Calculated properties

According to PBE, antifluorite Rb2S (Fm-3m, cubic) (biaxially strained by -1% in the (001) plane) has a lowest zone-center optical phonon frequency (negative if imaginary) of 79.85 cm⁻¹ and a one-third of the trace of the high-frequency dielectric tensor of 3.193.
According to RPBE, InGaAlN3 (Imm2) has a volume per atom of 11 Å3/atom.